With DFT-LDA, we obtain for ordered In0.4Ga0.2Al0.4P (#44) a formation energy of -0.42 eV per atom.
Calculations on BiMgK (#129) with r2SCAN meta-GGA yield a shear modulus (Hill average) of 14.43 GPa, a Young's modulus (Hill average) of 35.59 GPa, an elastic constant C11 of 53.17 GPa, an elastic constant C12 of 6.69 GPa and an elastic constant C13 of 12.27 GPa.
With r2SCAN meta-GGA, we obtain for ordered Ga0.5Sc0.5N (#156) a lowest optical phonon at the zone centre (negative if imaginary) of 151.3 cm⁻¹.
With GGA-PBEsol, we obtain for alpha-VSr2O4 a magnetic moment of 0.12 μB per atom.
With rVV10, we obtain for AlBNSb (P3m1) (remark: doubtful: it includes the strain energy of another functional's geometry) a formation energy of 0.29 eV per atom.
Calculations on NaLiClBr (R3m) (-2.25% uniaxial strain along [0001]) with MS2 yield an electron effective mass of 0.41 electron masses.
With PET-MAD-S 1.6 (machine-learned potential), we obtain for ordered Cd0.8Hg0.2Se (#119) a bulk modulus of 48 GPa.
With GGA-PBE, we obtain for MnPtAs (P-62m) (spins alternating (0001) planes) a density of states within about 0.4 eV of the Fermi level of 0.533 states/eV per atom, a largest spin moment on one atom of 3.677 μB and an energy relative to the ferromagnetic start of 5.72 meV per Mn atom.
Calculations on ordered Hf0.5Zr0.5CO4 (#119) with SevenNet-0 (machine-learned potential) yield a lowest optical phonon at the zone centre (negative if imaginary) of 142.9 cm⁻¹.
Calculations on AlB5N6 (#38) (at 6 GPa) with rev-vdW-DF2 yield a lattice constant a of 5.960 Å, a lattice constant b of 2.576 Å, a lattice constant c of 13.70 Å, a density of 2.607 g/cm³, a mean distance to the nearest neighbour of 1.468 Å and a shortest distance from N to its first shell of neighbours of 1.370 Å.
With PET-MAD-S 1.6 (machine-learned potential), we obtain for rock-salt InSb (#225) (+0.5% uniaxial deformation along [111]) an energy relative to the unstrained cell of 0.091 meV/atom and a uniaxial stress, positive in tension of 0.217 GPa.
With LAK, we obtain for Al2GaSc3N6 (#38) (remark: doubtful: it includes the strain energy of another functional's geometry) a formation energy of -1.46 eV per atom.